Relaxed structures from a DFT study of interstitial H near the interface of amorphous Al2O3 on monolayer WSe2

They can include metastable forms and reference structures, such as a clean host or a free molecule. Learned potentials proposed many of the starting structures, and made any amorphous part.

A periodic cell (Al64H9O100Se32W16, charge -1), relaxed in r2SCAN+rVV10:
221
Lattice="13.1978 0 0 0 11.4296 0 0 0 19.3007" pbc="T T T"
H 8.986 7.988 0.353
Se 8.945 9.277 1.344
Se 3.98 6.529 1.542
Se 7.288 6.522 1.546
Se 5.627 9.44 1.527
Se 0.674 0.841 1.629
Se 7.333 0.833 1.611
Se 3.987 0.854 1.573
Se 2.317 3.693 1.593
Se 5.638 3.678 1.587
Se 8.929 3.695 1.637
Se 0.66 6.55 1.595
Se 10.587 6.56 1.616
Se 2.318 9.424 1.55
Se 12.226 9.45 1.581
Se 10.541 0.837 1.661
Se 12.203 3.729 1.671
W 7.321 8.474 3.149
W 2.338 5.605 3.241
W 5.625 5.6 3.235
W 3.982 8.447 3.185
W 0.68 8.469 3.233
W 10.531 8.494 3.206
W 2.348 11.321 3.241
W 5.644 11.339 3.236
W 3.976 2.749 3.257
W 7.274 2.75 3.287
W 0.687 2.758 3.29
W 10.569 2.76 3.324
W 8.923 5.615 3.262
W 12.229 5.624 3.308
W 12.219 11.333 3.29
W 8.912 11.336 3.367
Se 5.628 9.397 4.841
Se 0.708 0.836 4.921
Se 3.991 0.836 4.914
Se 2.344 3.716 4.936
Se 5.614 3.718 4.93
Se 0.706 6.579 4.915
Se 3.988 6.57 4.885
Se 7.265 6.607 4.877
Se 10.557 6.616 4.923
Se 2.361 9.396 4.87
Se 8.893 9.38 4.899
Se 12.22 9.409 4.91
Se 10.578 0.85 4.99
Se 7.24 0.858 4.967
Se 8.906 3.729 4.964
Se 12.239 3.719 4.977
H 1.411 7.537 7.022
H 1.75 11.06 7.057
H 9.549 6.225 7.383
H 7.466 8.578 7.629
O 12.381 0.604 7.677
O 9.715 10.293 7.747
O 6.972 9.401 7.783
O 1.503 10.532 7.825
O 1.41 2.279 7.922
O 9.46 5.446 7.939
Al 10.643 0.433 7.962
O 1.332 7.615 7.988
O 6.865 6.127 8.136
O 4.226 7.514 8.113
O 9.116 1.15 8.227
O 7.066 3.402 8.317
O 12.143 8.98 8.348
O 6.641 0.506 8.355
O 4.285 1.942 8.405
Al 12.979 2.187 8.448
O 11.645 3.229 8.355
O 12.046 6 8.356
Al 8.048 10.915 8.361
O 4.385 4.743 8.534
Al 5.335 8.941 8.475
O 4.245 10.313 8.616
Al 13.017 10.573 8.582
Al 5.372 3.306 8.69
Al 12.87 7.398 8.72
Al 10.915 4.743 8.826
Al 7.944 4.968 8.805
Al 5.364 6.311 8.885
Al 5.064 0.429 8.994
Al 2.733 7.332 9.037
Al 10.573 9.473 9.041
Al 2.613 2.023 9.078
Al 8.242 2.334 9.101
Al 2.463 10.287 9.364
O 9.304 3.708 9.532
O 11.365 11.045 9.628
O 5.945 8.026 9.819
O 2.314 5.854 9.875
O 9.769 8.225 9.88
O 2.706 0.487 10.02
O 0.734 10.094 10.028
O 8.359 10.488 10.102
O 13.159 1.737 10.225
Al 3.606 4.613 10.201
O 2.888 8.674 10.21
O 2.476 3.188 10.441
O 5.281 3.387 10.528
O 0.117 7.429 10.472
O 5.097 0.63 10.74
O 7.738 1.755 10.661
O 7.593 5.027 10.663
O 10.63 5.503 10.655
O 4.921 5.926 10.65
Al 11.945 0.713 11.122
Al 1 5.976 11.121
Al 8.512 8.96 11.108
Al 9.22 4.425 11.235
O 0.053 4.452 11.258
Al 10.681 7.254 11.275
Al 8.55 0.282 11.446
Al 13.176 9.208 11.374
Al 0.897 2.791 11.499
Al 5.74 7.65 11.492
Al 6.143 1.814 11.556
Al 6.024 4.745 11.588
Al 3.515 0.606 11.666
O 10.235 0.914 11.655
O 11.454 8.851 11.713
O 9.065 7.452 11.97
Al 2.986 8.668 12
O 6.884 8.923 12.023
O 10.432 3.464 12.153
Al 11.714 4.718 12.167
O 12.628 10.831 12.235
O 3.602 10.353 12.406
O 1.866 0.996 12.55
O 1.998 6.209 12.499
O 1.305 8.866 12.549
O 9.062 10.081 12.486
O 7.054 0.425 12.565
O 12.549 1.843 12.643
O 6.433 6.35 12.647
O 4.372 7.786 12.632
O 6.597 3.289 12.655
O 11.66 6.471 12.651
O 4.301 1.885 12.806
O 4.501 4.765 13.024
O 1.785 3.454 13.064
O 8.741 5.101 13.132
Al 10.822 9.996 13.068
Al 10.59 1.913 13.214
Al 8.096 6.738 13.162
Al 0.308 0.498 13.47
Al 7.364 9.65 13.602
Al 2.625 5.106 13.715
O 8.728 2.195 13.771
O 12.213 4.285 13.824
Al 4.992 6.467 13.807
Al 2.732 1.957 13.898
Al 5.195 3.212 13.919
Al 7.962 3.768 13.925
O 10.807 0.072 14.051
Al 3.946 10.378 14.138
Al 7.512 0.994 14.153
Al 11.802 7.065 14.284
Al 1.177 8.968 14.289
Al 0.476 3.549 14.372
O 7.888 8.028 14.352
O 10.968 8.685 14.375
O 5.575 9.955 14.629
O 0.49 10.546 14.705
O 3.558 6.195 14.835
O 2.877 9.1 14.847
O 7.929 10.859 14.795
O 3.332 0.457 14.872
O 6.141 1.806 14.935
O 0.945 1.865 14.858
O 6.543 4.312 14.868
O 0.208 7.641 14.943
O 10.981 2.318 14.972
O 3.66 3.203 14.955
O 1.405 4.905 15.042
Al 11.205 4.058 15.319
O 11.087 5.941 15.463
O 5.836 6.963 15.457
Al 10.643 0.653 15.733
O 9.38 4.167 15.887
Al 7.561 7.638 16.093
Al 10.563 8.947 16.12
O 12.792 3.613 16.241
Al 4.391 6.434 16.348
O 8.948 1.202 16.388
Al 5.766 10.143 16.41
O 12.252 0.531 16.535
O 9.411 7.704 16.521
O 9.932 10.481 16.545
Al 0.197 10.58 16.537
Al 3.218 0.521 16.647
Al 6.616 4.698 16.574
Al 8.238 10.908 16.55
Al 6.083 1.764 16.711
Al 0.298 1.865 16.666
Al 3.617 3.48 16.716
Al 0.879 4.812 16.715
Al 9.646 5.93 16.659
Al 3.028 8.964 16.668
Al 0.187 7.81 16.771
O 7.185 9.217 16.829
O 7.765 5.979 16.875
O 12.153 9.073 16.881
Al 8.964 2.818 17.01
O 4.839 4.797 16.996
O 1.342 9.174 17.002
O 4.07 10.387 16.969
O 6.595 0.15 17.085
O 1.514 0.497 17.076
O 4.332 1.874 17.162
O 7.153 3.105 17.263
O 2.011 3.603 17.335
O 3.736 7.604 17.366
O 0.38 6.271 17.465
O 10.484 5.427 18.115
O 10.255 2.835 18.182
H 11.36 5.804 18.254
O 12.806 2.156 18.397
H 11.805 2.338 18.355
H 10.442 3.791 18.375
H 13.19 2.833 18.974

A periodic cell (Al64H9O100Se32W16, charge +1), relaxed in HSE06+D3(BJ):
221
Lattice="13.1978 0 0 0 11.4296 0 0 0 19.3007" pbc="T T T"
Se 4.043 0.834 1.626
Se 7.355 0.845 1.639
Se 2.387 3.678 1.642
Se 5.702 3.675 1.646
Se 4.048 6.519 1.606
Se 7.364 6.524 1.631
Se 2.384 9.403 1.614
Se 5.697 9.405 1.602
Se 9.008 9.408 1.636
Se 0.751 0.825 1.673
Se 10.649 0.848 1.681
Se 8.992 3.697 1.694
Se 12.278 3.722 1.725
Se 0.731 6.539 1.662
Se 10.656 6.565 1.728
Se 12.291 9.42 1.653
W 4.045 8.433 3.243
W 0.757 2.74 3.325
W 4.041 2.732 3.294
W 7.343 2.733 3.319
W 10.634 2.745 3.349
W 2.41 5.584 3.285
W 5.698 5.591 3.281
W 8.986 5.596 3.335
W 7.339 8.442 3.262
W 0.75 8.459 3.291
W 10.648 8.478 3.322
W 2.412 11.299 3.287
W 5.695 11.308 3.272
W 8.984 11.306 3.301
W 12.301 11.309 3.323
W 12.301 5.606 3.359
Se 0.774 0.825 4.948
Se 4.057 0.823 4.941
Se 4.054 6.546 4.921
Se 0.784 6.555 4.947
Se 7.322 6.563 4.946
Se 2.428 9.383 4.918
Se 5.672 9.389 4.897
Se 8.958 9.391 4.932
Se 7.328 0.816 4.952
Se 10.626 0.817 4.968
Se 2.411 3.694 4.964
Se 5.682 3.693 4.951
Se 8.974 3.69 4.995
Se 12.305 3.687 4.998
Se 10.636 6.576 4.985
Se 12.311 9.41 4.967
H 1.353 7.461 7.028
H 1.685 11.16 7.1
H 9.525 6.269 7.444
O 12.335 0.622 7.689
H 7.432 8.556 7.736
O 6.949 9.392 7.811
O 9.692 10.305 7.767
O 1.461 10.56 7.817
O 1.379 2.263 7.915
O 9.435 5.461 7.948
Al 10.617 0.435 8.033
O 1.293 7.633 7.979
O 6.843 6.132 8.139
O 4.2 7.519 8.094
O 9.092 1.16 8.232
O 6.617 0.497 8.34
O 7.048 3.405 8.31
O 12.008 6.041 8.341
O 12.117 9.008 8.348
O 4.264 1.945 8.38
O 11.643 3.269 8.35
Al 8.023 10.917 8.379
Al 12.951 2.205 8.451
O 4.362 4.74 8.505
Al 5.294 8.95 8.478
O 4.211 10.324 8.59
Al 12.989 10.594 8.591
Al 5.351 3.307 8.677
Al 12.838 7.427 8.723
Al 10.903 4.771 8.824
Al 7.918 4.97 8.806
Al 5.334 6.313 8.869
Al 5.037 0.432 8.972
Al 2.705 7.351 9.013
Al 2.594 2.032 9.059
Al 8.224 2.347 9.102
Al 10.556 9.486 9.052
Al 2.43 10.309 9.346
O 9.285 3.718 9.528
O 11.34 11.06 9.647
O 2.279 5.874 9.839
O 5.896 8.027 9.81
O 9.784 8.237 9.903
O 2.688 0.502 10.005
O 0.706 10.113 10.03
O 8.367 10.485 10.113
O 13.127 1.758 10.227
Al 3.564 4.632 10.157
O 2.854 8.697 10.175
O 2.442 3.211 10.404
O 5.267 3.368 10.499
O 0.069 7.444 10.474
O 4.888 5.907 10.62
O 5.079 0.617 10.717
O 7.726 1.743 10.653
O 7.572 5.024 10.656
O 10.62 5.518 10.659
Al 11.94 0.728 11.141
Al 0.968 5.988 11.089
Al 8.531 8.96 11.117
Al 9.211 4.442 11.218
O 0.018 4.47 11.248
Al 10.686 7.267 11.291
Al 8.547 0.289 11.437
Al 13.16 9.225 11.38
Al 6.119 1.799 11.515
Al 0.871 2.825 11.46
Al 5.986 4.732 11.54
Al 5.731 7.661 11.476
Al 3.499 0.605 11.646
O 10.229 0.914 11.677
O 11.448 8.863 11.762
O 9.064 7.45 11.973
Al 2.97 8.703 11.957
O 6.901 8.9 12.019
O 10.416 3.477 12.143
Al 11.688 4.738 12.166
O 12.614 10.849 12.243
O 3.613 10.357 12.377
O 1.865 0.969 12.547
O 1.968 6.183 12.457
O 1.302 8.874 12.534
O 9.058 10.079 12.504
O 7.053 0.395 12.55
O 6.559 3.265 12.61
O 6.391 6.347 12.617
O 4.334 7.785 12.569
O 12.547 1.864 12.656
O 11.636 6.484 12.666
O 4.287 1.874 12.778
O 1.752 3.432 13.022
O 4.47 4.737 12.971
O 8.703 5.091 13.105
Al 8.059 6.724 13.118
Al 10.821 10.017 13.082
Al 10.575 1.941 13.202
Al 0.315 0.507 13.461
Al 7.4 9.685 13.557
Al 2.549 5.066 13.66
Al 4.877 6.428 13.693
O 8.71 2.202 13.751
Al 7.887 3.742 13.81
O 12.177 4.326 13.833
Al 2.713 1.94 13.873
Al 5.157 3.192 13.869
O 10.811 0.071 14.08
Al 7.503 0.997 14.121
Al 3.968 10.382 14.1
Al 0.425 3.512 14.32
Al 11.793 7.084 14.288
O 7.919 8.01 14.35
Al 1.197 8.986 14.273
O 10.938 8.696 14.422
O 5.605 9.966 14.59
O 0.517 10.563 14.691
O 3.35 0.451 14.845
O 0.952 1.87 14.847
O 6.532 4.297 14.814
O 3.472 6.159 14.76
O 2.908 9.101 14.805
O 7.94 10.872 14.792
O 6.143 1.8 14.913
O 10.975 2.348 14.941
O 3.645 3.182 14.914
O 0.195 7.679 14.931
O 1.358 4.861 14.991
Al 11.195 4.076 15.323
O 5.699 6.942 15.319
O 11.012 6.006 15.475
Al 10.7 0.715 15.731
Al 7.224 7.624 15.912
O 9.437 4.178 15.982
Al 10.707 9.062 16.139
O 12.758 3.628 16.249
Al 4.296 6.389 16.262
O 8.992 1.241 16.377
Al 5.809 10.185 16.361
O 12.306 0.578 16.525
Al 6.621 4.703 16.497
Al 0.277 10.637 16.52
Al 8.29 10.995 16.513
Al 3.254 0.521 16.61
Al 3.09 8.974 16.618
O 9.953 10.513 16.601
Al 6.107 1.78 16.682
Al 0.366 1.917 16.678
Al 3.607 3.454 16.665
Al 0.868 4.81 16.667
Al 9.626 5.899 16.663
O 7.752 6.083 16.68
Al 0.265 7.848 16.757
O 7.146 9.144 16.79
O 4.831 4.79 16.923
O 9.665 7.784 16.877
O 12.26 9.154 16.905
O 4.123 10.399 16.931
O 1.418 9.209 16.963
O 6.651 0.163 17.072
O 1.563 0.523 17.066
O 4.36 1.876 17.134
Al 8.985 2.831 17.053
O 7.165 3.139 17.237
O 1.981 3.544 17.258
O 3.775 7.598 17.301
O 0.509 6.306 17.41
H 9.273 8.078 17.706
O 10.21 5.397 18.216
O 10.242 2.783 18.257
O 12.851 2.174 18.417
H 11.858 2.326 18.375
H 10.389 3.727 18.485
H 10.663 6.002 18.802
H 0.019 2.859 18.987

A periodic cell (Al64H9O100Se32W16, charge +1), relaxed in HSE06+D3(BJ):
221
Lattice="13.1978 0 0 0 11.4296 0 0 0 19.3007" pbc="T T T"
Se 3.865 0.699 1.647
Se 3.863 6.393 1.626
Se 7.174 6.401 1.647
Se 2.205 9.267 1.639
Se 5.515 9.275 1.631
Se 0.568 0.691 1.679
Se 7.173 0.709 1.665
Se 10.466 0.716 1.691
Se 2.206 3.55 1.654
Se 5.52 3.545 1.661
Se 8.808 3.563 1.698
Se 12.088 3.589 1.732
Se 0.544 6.407 1.661
Se 10.462 6.431 1.706
Se 8.821 9.281 1.655
Se 12.106 9.284 1.661
W 0.572 2.608 3.331
W 3.859 2.601 3.308
W 7.162 2.604 3.334
W 2.216 5.458 3.297
W 5.512 5.46 3.299
W 8.806 5.468 3.337
W 0.56 8.314 3.301
W 3.866 8.299 3.272
W 7.159 8.315 3.287
W 10.463 8.338 3.326
W 2.227 11.17 3.303
W 5.513 11.175 3.301
W 8.809 11.176 3.325
W 12.122 11.177 3.33
W 10.451 2.615 3.356
W 12.112 5.482 3.355
Se 3.863 6.408 4.942
Se 2.233 9.246 4.929
Se 5.495 9.256 4.93
Se 0.59 0.698 4.955
Se 3.869 0.696 4.96
Se 7.151 0.691 4.972
Se 10.462 0.695 4.983
Se 2.223 3.567 4.971
Se 5.5 3.563 4.967
Se 8.796 3.566 5.002
Se 12.121 3.564 4.998
Se 0.583 6.414 4.968
Se 7.144 6.427 4.957
Se 10.455 6.443 4.984
Se 8.79 9.259 4.954
Se 12.124 9.272 4.972
H 1.472 8.168 7.095
H 1.736 11.179 7.136
H 9.544 6.3 7.416
O 12.369 0.654 7.726
H 7.494 8.648 7.704
O 6.991 9.464 7.834
O 9.744 10.318 7.803
O 1.413 2.254 7.94
O 9.464 5.489 7.916
O 1.355 7.729 7.948
O 1.511 10.58 7.854
Al 10.655 0.445 8.036
O 6.868 6.146 8.114
O 4.25 7.553 8.093
O 9.144 1.185 8.236
O 7.071 3.416 8.282
O 12.036 6.112 8.317
O 6.701 0.582 8.428
O 4.315 1.951 8.383
O 11.71 3.329 8.388
O 12.172 9.073 8.395
Al 8.085 10.956 8.412
Al 12.989 2.234 8.488
O 4.399 4.755 8.5
Al 5.348 8.97 8.488
O 4.28 10.354 8.62
Al 13.036 10.653 8.646
Al 5.387 3.325 8.675
Al 12.901 7.479 8.685
Al 10.94 4.829 8.787
Al 7.946 4.977 8.764
Al 5.375 6.334 8.871
Al 5.101 0.46 9.012
Al 2.746 7.397 8.993
Al 2.655 2.046 9.057
Al 8.22 2.341 9.096
Al 10.599 9.518 9.114
Al 2.491 10.341 9.384
O 9.281 3.742 9.487
O 11.365 11.114 9.703
O 2.295 5.905 9.775
O 5.946 8.031 9.817
O 9.771 8.241 9.873
O 2.765 0.534 10.026
Al 3.579 4.683 10.127
O 0.761 10.188 10.085
O 8.439 10.524 10.144
O 2.909 8.723 10.188
O 13.168 1.761 10.264
O 2.501 3.241 10.389
O 0.168 7.479 10.431
O 5.344 3.363 10.494
O 7.582 5.067 10.626
O 10.647 5.547 10.6
O 4.899 5.919 10.617
O 7.83 1.764 10.703
O 5.155 0.629 10.759
Al 1.019 6.013 11.06
Al 8.567 8.975 11.122
Al 11.99 0.715 11.206
O 0.088 4.475 11.207
Al 9.212 4.493 11.156
Al 10.716 7.272 11.245
Al 0.962 2.842 11.438
Al 0.023 9.208 11.366
Al 8.608 0.29 11.503
Al 6.203 1.828 11.528
Al 6.01 4.752 11.534
Al 5.781 7.696 11.492
O 11.489 8.869 11.631
Al 3.567 0.625 11.671
O 10.3 0.861 11.886
O 10.446 3.516 12.01
O 9.115 7.462 11.967
Al 3.02 8.706 11.972
O 6.94 8.945 12.016
Al 11.743 4.748 12.074
O 12.608 10.816 12.334
O 2.052 6.193 12.406
O 3.644 10.373 12.395
O 1.905 1.001 12.537
O 1.348 8.879 12.537
O 9.116 10.078 12.52
O 7.127 0.411 12.609
O 6.602 3.298 12.617
O 6.44 6.371 12.613
O 11.764 6.466 12.575
O 4.391 7.807 12.595
O 12.56 1.833 12.682
O 4.322 1.905 12.796
O 1.797 3.456 13.009
O 4.521 4.765 12.976
Al 10.613 2.148 13.129
O 8.753 5.114 13.08
Al 8.108 6.755 13.12
Al 10.887 9.915 13.065
Al 0.391 0.519 13.478
Al 2.606 5.099 13.65
Al 7.422 9.729 13.576
O 8.765 2.264 13.734
O 12.148 4.207 13.747
Al 4.956 6.448 13.726
Al 7.92 3.791 13.819
Al 2.761 1.968 13.879
Al 5.2 3.223 13.875
Al 3.994 10.396 14.122
Al 7.593 1.031 14.184
Al 11.873 7.003 14.234
O 10.94 8.489 14.239
Al 0.459 3.528 14.286
O 7.923 8.047 14.329
Al 1.234 9.008 14.276
O 5.636 10.002 14.599
O 10.87 10.884 14.579
O 0.613 10.608 14.7
O 3.393 0.48 14.85
O 1.006 1.897 14.837
O 6.562 4.349 14.812
O 3.533 6.172 14.775
O 2.936 9.116 14.831
O 7.996 10.885 14.841
O 6.203 1.847 14.924
O 11.006 2.206 14.885
O 3.675 3.229 14.912
O 1.329 4.933 14.926
O 0.245 7.679 14.89
Al 11.212 4.002 15.288
O 11.109 5.9 15.391
O 5.782 6.964 15.376
Al 10.702 9.357 15.797
Al 10.707 0.671 15.858
O 9.466 4.16 15.914
Al 7.364 7.665 15.953
O 12.781 3.617 16.186
Al 4.349 6.433 16.283
O 8.992 1.261 16.384
Al 5.811 10.2 16.375
Al 6.655 4.756 16.498
O 9.65 7.872 16.548
Al 0.279 10.666 16.511
Al 3.286 0.549 16.616
O 12.345 0.639 16.597
Al 0.848 4.869 16.611
Al 9.72 5.953 16.559
Al 8.278 10.974 16.603
Al 6.125 1.817 16.692
Al 0.422 1.948 16.675
Al 3.635 3.508 16.664
O 7.845 6.081 16.69
Al 0.191 7.901 16.703
Al 3.069 8.993 16.652
O 12.228 9.242 16.705
O 7.157 9.185 16.815
O 4.869 4.826 16.938
O 4.123 10.413 16.943
O 9.905 10.497 16.881
Al 8.99 2.864 17.046
O 1.39 9.218 16.99
O 6.634 0.193 17.089
O 1.601 0.558 17.066
O 4.374 1.921 17.132
O 7.184 3.18 17.239
O 1.997 3.641 17.215
O 3.756 7.609 17.318
O 0.36 6.334 17.363
H 9.519 8.168 17.457
O 10.422 5.59 18.113
O 10.261 2.9 18.234
H 11.322 5.903 18.235
O 12.976 2.286 18.426
H 11.994 2.441 18.431
H 10.424 3.849 18.422
H 0.195 2.935 19.002

A periodic cell (Al64H9O100Se32W16, net moment 1 μB), relaxed in HSE06+D3(BJ):
221
Lattice="13.1978 0 0 0 11.4296 0 0 0 19.3007" pbc="T T T"
H 6.181 7.216 0.413
Se 7.198 6.63 1.424
Se 0.683 0.87 1.64
Se 3.969 0.883 1.588
Se 7.292 0.897 1.597
Se 10.586 0.895 1.642
Se 2.31 3.724 1.605
Se 5.634 3.709 1.589
Se 0.65 6.584 1.63
Se 3.946 6.569 1.56
Se 2.308 9.452 1.575
Se 5.614 9.476 1.552
Se 8.955 9.462 1.582
Se 12.218 9.456 1.619
Se 8.936 3.765 1.67
Se 12.209 3.766 1.697
Se 10.565 6.59 1.679
W 5.627 5.646 3.198
W 3.975 8.485 3.197
W 7.265 8.491 3.18
W 5.627 11.363 3.231
W 0.691 2.783 3.295
W 3.973 2.784 3.251
W 7.277 2.789 3.273
W 10.567 2.779 3.32
W 2.333 5.629 3.251
W 12.226 5.66 3.33
W 0.683 8.502 3.257
W 10.57 8.507 3.28
W 2.344 11.345 3.252
W 8.919 11.351 3.259
W 12.234 11.351 3.286
W 8.973 5.617 3.372
Se 5.619 9.431 4.844
Se 10.563 0.85 4.936
Se 0.706 0.865 4.917
Se 3.992 0.875 4.902
Se 7.261 0.868 4.907
Se 2.348 3.739 4.931
Se 5.618 3.758 4.893
Se 0.717 6.603 4.918
Se 4.001 6.591 4.867
Se 7.251 6.613 4.869
Se 2.365 9.427 4.881
Se 8.877 9.43 4.877
Se 12.236 9.449 4.925
Se 8.912 3.703 4.989
Se 12.238 3.731 4.965
Se 10.595 6.632 4.989
H 1.387 7.459 7.038
H 1.707 11.145 7.111
H 9.54 6.246 7.446
O 12.341 0.604 7.688
H 7.434 8.516 7.734
O 6.955 9.355 7.799
O 9.706 10.28 7.767
O 1.476 10.542 7.823
O 1.395 2.242 7.92
O 9.449 5.437 7.947
Al 10.626 0.408 8.047
O 1.32 7.604 7.993
O 6.859 6.115 8.143
O 4.213 7.497 8.108
O 9.101 1.141 8.224
O 6.615 0.452 8.319
O 7.064 3.386 8.318
O 12.019 6.027 8.346
O 4.281 1.932 8.393
O 11.662 3.256 8.356
O 12.134 8.982 8.356
Al 8.03 10.888 8.374
Al 12.967 2.186 8.459
O 4.385 4.724 8.523
Al 5.307 8.928 8.487
O 4.221 10.301 8.602
Al 13 10.575 8.595
Al 5.37 3.292 8.698
Al 12.863 7.402 8.736
Al 10.917 4.754 8.834
Al 7.934 4.955 8.816
Al 5.355 6.298 8.887
Al 5.048 0.412 8.981
Al 2.725 7.324 9.041
Al 2.608 2.014 9.07
Al 8.253 2.336 9.106
Al 10.567 9.457 9.058
Al 2.445 10.283 9.36
O 9.305 3.704 9.539
O 11.351 11.037 9.644
O 5.912 8.007 9.819
O 2.308 5.844 9.866
O 9.77 8.21 9.891
O 2.703 0.48 10.008
O 0.723 10.088 10.028
O 8.368 10.472 10.105
O 13.146 1.732 10.226
Al 3.597 4.604 10.184
O 2.877 8.673 10.2
O 2.467 3.183 10.422
O 5.276 3.368 10.519
O 0.115 7.417 10.479
O 7.73 1.727 10.64
O 4.908 5.9 10.639
O 5.09 0.617 10.724
O 7.587 5.01 10.66
O 10.634 5.499 10.657
Al 11.945 0.717 11.144
Al 1.003 5.964 11.123
Al 8.532 8.952 11.121
Al 9.222 4.433 11.238
O 0.052 4.444 11.262
Al 10.687 7.246 11.288
Al 8.553 0.272 11.441
Al 13.175 9.202 11.376
Al 6.139 1.795 11.531
Al 0.899 2.782 11.494
Al 5.742 7.649 11.491
Al 6.009 4.731 11.572
Al 3.51 0.601 11.652
O 10.231 0.918 11.653
O 11.457 8.845 11.713
O 9.073 7.443 11.976
Al 2.987 8.668 11.989
O 6.898 8.911 12.01
O 10.426 3.466 12.159
Al 11.716 4.708 12.17
O 12.623 10.824 12.236
O 3.595 10.352 12.39
O 7.055 0.415 12.543
O 1.857 1 12.527
O 2.008 6.189 12.487
O 1.308 8.857 12.538
O 9.07 10.079 12.484
O 12.542 1.834 12.637
O 6.587 3.266 12.626
O 6.426 6.344 12.624
O 4.371 7.782 12.614
O 11.659 6.458 12.655
O 4.294 1.874 12.786
O 4.509 4.751 13.006
O 1.786 3.444 13.052
O 8.721 5.092 13.111
Al 8.083 6.731 13.146
Al 10.829 9.995 13.065
Al 10.585 1.913 13.213
Al 0.309 0.499 13.46
Al 7.368 9.646 13.587
Al 2.63 5.092 13.702
O 8.721 2.19 13.768
O 12.214 4.272 13.823
Al 4.989 6.45 13.781
Al 2.73 1.954 13.872
Al 5.186 3.196 13.892
Al 7.928 3.747 13.857
O 10.805 0.073 14.039
Al 7.5 0.99 14.125
Al 3.944 10.381 14.116
Al 11.805 7.064 14.279
O 7.887 8.025 14.332
Al 1.181 8.969 14.273
Al 0.481 3.543 14.361
O 10.976 8.684 14.366
O 5.574 9.963 14.597
O 0.495 10.546 14.686
O 3.324 0.458 14.844
O 0.935 1.855 14.838
O 6.549 4.295 14.832
O 3.566 6.181 14.815
O 2.88 9.102 14.82
O 7.922 10.864 14.776
O 6.135 1.8 14.906
O 3.658 3.197 14.93
O 0.212 7.645 14.923
O 10.98 2.314 14.972
O 1.409 4.896 15.022
Al 11.215 4.056 15.315
O 5.849 6.939 15.421
O 11.108 5.943 15.469
Al 10.639 0.643 15.717
O 9.427 4.178 15.921
Al 7.566 7.636 16.065
Al 10.57 8.941 16.105
O 12.814 3.603 16.234
Al 4.408 6.431 16.317
O 8.967 1.196 16.399
Al 5.772 10.155 16.369
O 12.247 0.51 16.52
Al 6.632 4.698 16.527
O 9.413 7.702 16.505
O 9.927 10.47 16.523
Al 0.203 10.571 16.509
Al 8.24 10.911 16.523
Al 3.215 0.529 16.612
Al 0.27 1.844 16.632
Al 3.039 8.967 16.632
Al 6.088 1.767 16.676
Al 3.633 3.49 16.688
Al 0.901 4.816 16.696
Al 9.66 5.93 16.658
Al 0.195 7.807 16.743
O 7.177 9.215 16.8
O 7.769 5.981 16.856
O 12.162 9.069 16.867
O 4.073 10.396 16.932
Al 8.977 2.819 16.999
O 4.862 4.798 16.967
O 1.352 9.171 16.973
O 6.601 0.153 17.06
O 1.512 0.506 17.053
O 4.337 1.876 17.132
O 7.161 3.104 17.228
O 2.058 3.664 17.346
O 3.766 7.616 17.325
O 0.395 6.275 17.443
O 10.225 2.862 18.219
O 10.468 5.484 18.152
H 11.367 5.811 18.233
H 11.793 2.359 18.344
O 12.784 2.159 18.383
H 10.402 3.817 18.392
H 13.185 2.846 18.926
